Simulation summary

When tetragonal Ba2 La1 O6 Te1 (I4/m) is calculated with r²SCAN, the resistivity times mean free path along worst axis is 44.7 ×10⁻¹⁶ Ω m² and the spin polarisation of current is -4 %.
When TaV4W (F-43m) is calculated with r²SCAN, the volume is 14.5 Å³/atom.
When hexagonal Ge1 In3 La3 Rh2 (P-62m) is calculated with r²SCAN, the electrons per atom (filled shells, La 5d) is 2.1, the band centre from the Fermi level (filled shells, La 5d) is -2.34 eV, the electrons per atom (filled shells, La 4f) is 0.2, the band centre from the Fermi level (filled shells, La 4f) is -1.56 eV, the electrons per atom (filled shells, Rh 4d) is 8.4 and the band centre from the Fermi level (filled shells, Rh 4d) is -2.05 eV.
When hexagonal Al3 Cu2 Hf3 Rh1 (P-62m) is calculated with r²SCAN, the resistivity times mean free path along worst axis is 22.4 ×10⁻¹⁶ Ω m².
When Cu2AgAl2 (P4/mbm) is calculated with r²SCAN, the plasma frequency is 5.61 eV, the rms Fermi velocity is 9.08 ×10⁵ m/s, the resistivity times mean free path is 15.2 ×10⁻¹⁶ Ω m², the lowest plasma frequency is 5.36 eV, the highest plasma frequency is 6.07 eV and the resistivity times mean free path along best axis is 13.8 ×10⁻¹⁶ Ω m².
We ran r²SCAN on tetragonal Co2 Fe1 Ni1 (P4/mmm) and found that its magnetisation is 1.88 T and its spin polarisation at Fermi level is -64 %.
When C3H6ClN3O4 (Cmc21) is calculated with r²SCAN+rVV10, the elastic constant (C11) is 29.1 GPa, the elastic constant (C12) is 15.3 GPa, the elastic constant (C13) is 13.2 GPa, the elastic constant (C22) is 36.1 GPa, the elastic constant (C23) is 12.8 GPa and the elastic constant (C33) is 31.8 GPa.
When orthorhombic Co2 Cu1 Pd6 (Fmmm) is calculated with r²SCAN, the bulk modulus is 174 GPa.
We ran r²SCAN on tetragonal Al2 Nb1 Pd9 (P4/mmm) and found that its mean Bader charge (Nb) is 1.54 e, its mean Bader charge (Pd) is -0.54 e and its mean Bader charge (Al) is 1.66 e.
We ran r²SCAN on tetragonal Co1 Mn1 Rh2 (P4/mmm) and found that its interband ε2 (3 eV) is 15 and its interband ε2 (5 eV) is 7.4.
We ran r²SCAN on tetragonal Ga9 Hf1 Sc2 (P4/mmm) and found that its mean Bader charge (Sc) is 1.40 e, its mean Bader charge (Hf) is 1.31 e and its mean Bader charge (Ga) is -0.46 e.
We ran r²SCAN on monoclinic Ba2 In2 Zn1 (C2/m) and found that its permittivity at 633 nm (ε1) is 1.8 and its permittivity at 633 nm (ε2) is 16.
We ran r²SCAN+rVV10 on Cs2TeCl4F2 (I4/mmm) and found that its calculated band gap is 2.84 eV.
We ran r²SCAN on hexagonal Cd1 Hg1 N2 Ti4 (P-6m2) and found that its volume is 14.2 Å³/atom.
When tetragonal Al2 Sb1 Y5 (I4/mcm) is calculated with r²SCAN, the sizes of spin moments (with spin-orbit coupling, Y) is 0.18 μB and the net spin moment (with spin-orbit coupling) is 2.00 μB per formula unit.
When monoclinic La8 Si1 Zn2 (C2/m) is calculated with r²SCAN, the electrons per atom (filled shells, La 5d) is 2.4, the band centre from the Fermi level (filled shells, La 5d) is -1.23 eV, the electrons per atom (filled shells, La 4f) is 0.1, the band centre from the Fermi level (filled shells, La 4f) is -0.83 eV, the electrons per atom (filled shells, Zn 3d) is 9.9 and the band centre from the Fermi level (filled shells, Zn 3d) is -7.08 eV.